Q: What does DFT (r2SCAN) give for orthorhombic Ba2PdSr3 (100) (Immm, #71) (film 8.8 angstroms in thickness)?
A: The electron work function is 2.45 eV.

Q: What does DFT (r2SCAN) give for orthorhombic CrIr2 (001) (Cmcm, #63) (film 6.4 angstroms in thickness)?
A: The electron work function is 5.23 eV.

Q: What does DFT-LDA give for monoclinic AgAuNi2Sn4 (010) (C2/m, #12) (film 10.2 angstroms in thickness)?
A: The electron work function is 4.58 eV.

Q: What does DFT (PBEsol) give for a nanosheet of S4SnW?
A: The electron work function is 5.82 eV.

Task: estimate the DFT (r2SCAN) result for orthorhombic Al4CaPt (110) (Cmcm, #63) (film 4.0 angstroms in thickness).
Answer: electron work function 3.77 eV

Task: estimate the r²SCAN+D3(BJ)-ATM result for the (0001) surface of Ba8Sr6Ir (R-3) (14.1 Å film).
Answer: electron work function 2.44 eV

Q: What does r²SCAN+rVV10 give for trigonal AuCoIn3 (11-20) (P3m1, #156) (film 9.0 angstroms in thickness)?
A: The electron work function is 4.49 eV.

Q: What does DFT (r2SCAN) give for orthorhombic InMg5Pt6 (001) (Immm, #71) (film 12.5 angstroms in thickness)?
A: The electron work function is 4.24 eV.

Q: What does DFT-LDA give for orthorhombic C3Ti3V (001) (Cmcm, #63) (film 4.3 angstroms in thickness)?
A: The electron work function is 4.40 eV.

Task: estimate the hybrid DFT (HSE06) result for the (110) surface of WIr2Ga (P4/mmm) (10.0 Å film).
Answer: electron work function 4.73 eV

Q: What does DFT (PBEsol) give for a (110)-oriented slab of CHfSiZr (film thickness ~12 Å, plane indexed on the ordered lattice)?
A: The electron work function is 4.63 eV.

Task: estimate the DFT (PBEsol) result for a neutral S vacancy (site 6 of 7) in a sheet of Nb2Mo3S7Se3 (30-atom cell) (remark: doubtful).
Answer: electron work function 5.92 eV

Q: What does HSEsol give for the (110) surface of Nb3W4Mo (P4mm) (9.0 Å film)?
A: The electron work function is 4.75 eV.

Task: estimate the hybrid DFT (HSE06) result for tetragonal Al2Cr (001) (I41/amd, #141) (film 5.8 angstroms in thickness) (remark: doubtful).
Answer: electron work function 4.49 eV

Task: estimate the DFT (PBEsol) result for monoclinic Cu2RhSe4 (001) (P2/m, #10) (film 11.4 angstroms in thickness).
Answer: electron work function 5.07 eV

Task: estimate the hybrid DFT (HSE06) result for orthorhombic Rh2Sb (100) (Pnma, #62) (film 8.5 angstroms in thickness).
Answer: electron work function 4.38 eV

Q: What does DFT (PBEsol) give for monoclinic Ag7Au3 (110) (C2/m, #12) (film 7.8 angstroms in thickness)?
A: The electron work function is 4.43 eV.

Task: estimate the r²SCAN+SOC result for triclinic GeLa3Pt3 (010) (P-1, #2) (film 10.9 angstroms in thickness).
Answer: electron work function 2.57 eV

Q: What does hybrid DFT (HSE06) give for the (11-20) surface of Hf2WTiC4 (R3m) (6.3 Å film)?
A: The electron work function is 3.47 eV.

Task: estimate the r²SCAN+D3(BJ) result for a sheet of TaV3Te8 (R-3m) (1 layer).
Answer: electron work function 4.84 eV

Task: estimate the DFT (PBEsol) result for the (010) surface of Rh2O3 (Pbcn) (10.3 Å film).
Answer: electron work function 5.54 eV

Task: estimate the hybrid DFT (HSE06) result for the (11-20) surface of PdTe (R3m) (5.5 Å film).
Answer: electron work function 5.05 eV

Q: What does DFT (PBEsol) give for orthorhombic GaSrZn (100) (Imm2, #44) (film 9.2 angstroms in thickness)?
A: The electron work function is 3.39 eV.

Q: What does DFT (PBEsol) give for tetragonal AlCuNi2 (100) (I4/mmm, #139) (film 9.3 angstroms in thickness)?
A: The electron work function is 4.74 eV.